DFT results

| Crystal | Space group | Method | Spin moment at the O site [Bohr magnetons] |
|---|---|---|---|
| tetragonal KO2 | I4/mmm | r2SCAN+D4 | 0.32 |